Simulation summary

With DFT (r2SCAN), we obtain for AuInS2 (R-3m) an atomic volume of 23.8 Å³/atom.
With r2SCAN and r2SCAN+rVV10, we obtain for BeSiSb₂ (I-42d) (remark: signs depend on the cell's orientation) an electronic contribution to the Pockels coefficient r63 of -1.35 pm/V and an electronic contribution to the Pockels coefficient r41 of -1.37 pm/V.
With HSE06 with spin–orbit coupling, we obtain for holes in Sr2YNbO6 (P21/c) (remark: The holes are so heavy that they may hop rather than move in bands, which the calculation assumes) a thermopower S with 1e+18 carriers/cm³ at 900 K of 911 μV/K, a thermopower S with 1e+19 carriers/cm³ at 900 K of 713 μV/K, a thermopower S with 1e+20 carriers/cm³ at 900 K of 514 μV/K and a thermopower S with 1e+21 carriers/cm³ at 900 K of 317 μV/K.
With r2SCAN+U and PBEsol+U, we obtain for VTiSr₃O₇ (I4mm) a ν of the strongest IR band of 130 cm⁻¹, an integrated IR intensity (strongest peak) of 6663 km/mol, a total intensity of the IR-active modes of 18746 km/mol and a highest polar LO phonon frequency of 729 cm⁻¹.
Calculations on conduction electrons in SnZnCa (P6₃/mmc) with HSE06 with spin–orbit coupling yield a thermopower S with 1e+18 carriers/cm³ at 900 K of -63 μV/K, a thermopower S with 1e+19 carriers/cm³ at 900 K of -65 μV/K, a thermopower S with 1e+20 carriers/cm³ at 900 K of -79 μV/K and a thermopower S with 1e+21 carriers/cm³ at 900 K of -103 μV/K.
Calculations on C₄H₆FN₃Zn (I-42d) with DFT (r2SCAN) yield a powder SHG coefficient of 0.07 pm/V, a largest second-harmonic generation d coefficient for all-parallel polarisations of 0.09 pm/V and a Miller δ of 0.017 pm/V.
Calculations on electrons in PdSe (P42/m) with r2SCAN with spin–orbit coupling (remark: The undoped crystal's own electrons and holes change the coefficient by 10 μV/K or more up to 10²⁰ per cm³ at 300 K, up to 10²⁰ at 600 K and up to 10²⁰ at 900 K, and the second set's often at heavier doping and lower temperature too. Those values, of which some even have their sign reversed, hang on the overlap, and on giving electrons and holes the same relaxation time. r2SCAN can close a real gap. HSE06 gives these bands a gap of 0.29 eV) yield a thermopower S with 1e+18 carriers/cm³ at 300 K of 9 μV/K, a thermopower S with 1e+19 carriers/cm³ at 300 K of 4 μV/K, a thermopower S with 1e+20 carriers/cm³ at 300 K of -39 μV/K and a thermopower S with 1e+21 carriers/cm³ at 300 K of -34 μV/K.
With DFT (r2SCAN), we obtain for Ta₂ZnSr₃O₉ (P-3m1) a modulus of volume elasticity of 162 GPa.